| crystal | space group | case | theory | Debye temperature derived from elastic moduli [K] | experiment |
|---|---|---|---|---|---|
| TaWTi2C4 | C2/m | - | DFT-PBEsol | 699.8 | - |
| V₆Cr₅Ga | Immm | - | DFT-PBEsol | 460.1 | - |
| InAl5P2Sb4 | Cm | - | PET-MAD-S 1.6 (machine-learned potential) | 296.5 | - |
| Sr₂AsBr | R3̄m | on the lattice of Sr2AsCl | DFT-r2SCAN | 241.2 | - |
| RaSrSTe | R3m | on the lattice of BaSrSTe | DFT-r2SCAN | 209.2 | - |
| cobalt disilicide | C2/m | on the lattice of CoGe2 | DFT-r2SCAN | 452.8 | unstrained CoSi2 (Fm-3m): Debye temperature = 510 K |
| Co₂Sn₃Pb | Fmm2 | - | DFT-r2SCAN | 285.7 | - |
| Cd₃SeTe₂ | P3̄m1 | - | rev-vdW-DF2 | 199.1 | - |